Calculated properties

- VFeP2S6 in C2: rVV10 d_min(S–first shell) 2.048 angstrom, longest S bond length in the first coordination shell 2.081 angstrom
- paraelectric SnPS3: GGA-PBE d_min(S–first shell) 2.030 angstrom, longest S bond length in the first coordination shell 2.054 angstrom
- W2Mo2SSe7 in Pm: r2SCAN+D3(BJ) d_min(S–first shell) 2.408 angstrom, longest S bond length in the first coordination shell 2.416 angstrom
- Nb1 S2 Se2 W1 in Pm: PBE+D3(BJ) d_min(S–first shell) 2.422 angstrom, longest S bond length in the first coordination shell 2.438 angstrom
- Mo1 S2 Se2 W1 in Cm: PBE+D3(BJ) d_min(S–first shell) 2.404 angstrom, longest S bond length in the first coordination shell 2.412 angstrom
- Ge8SSe7 in Pm: rev-vdW-DF2 d_min(S–first shell) 2.450 angstrom, longest S bond length in the first coordination shell 2.489 angstrom
- Pb6 S1 Se5 in C2/m: GGA-PBE d_min(S–first shell) 3.036 angstrom, longest S bond length in the first coordination shell 3.040 angstrom
- Hf1 Pt1 S2 Se2 in Pm: PBE+D3(BJ) d_min(S–first shell) 2.414 angstrom, longest S bond length in the first coordination shell 2.579 angstrom
- Nb1 S7 Se1 W3 in Pm: PBE+D3(BJ) d_min(S–first shell) 2.404 angstrom, longest S bond length in the first coordination shell 2.455 angstrom
- KCrAs2S7 in C2: GGA-PBEsol d_min(S–first shell) 2.163 angstrom, longest S bond length in the first coordination shell 2.386 angstrom
- Cl2 Mn1 S4 Sc2 in I4/mmm, +1.5% shear strain between [110] and [001]: GGA-PBE d_min(S–first shell) 2.290 angstrom
- Cd1 Mn1 S2 in Cm: GGA-PBEsol d_min(S–first shell) 2.354 angstrom, longest S bond length in the first coordination shell 2.522 angstrom
- S1 Se7 Sn2 Zr2 in Cm: PBE+D3(BJ) d_min(S–first shell) 2.506 angstrom, longest S bond length in the first coordination shell 2.802 angstrom
- Pd1 S2 Te2 Zr1 in P2/m: r²SCAN d_min(S–first shell) 2.405 angstrom, longest S bond length in the first coordination shell 2.544 angstrom
- Br1 I3 S4 Sb4 in Pm: PBE+D3(BJ) d_min(S–first shell) 2.504 angstrom, longest S bond length in the first coordination shell 2.687 angstrom
- Cd6 S3 Se2 Te1 in Cm: r²SCAN d_min(S–first shell) 2.552 angstrom, longest S bond length in the first coordination shell 2.588 angstrom